Simulation summary

When AlGaLa₂Si₄ in Amm2, #38 is calculated with PBEsol (remark: doubtful), the energy of mixing from La2GaAl5 and La2GaSi5 in the Amm2 structure is -6.298 meV/atom.